Computed values

The (112̄0) facet of Mg₃N₂ (R3̄c, No. 167) (5.4 Å thick film) was studied in DFT (PBEsol), where its ionization potential (IP) equals 2.9 eV.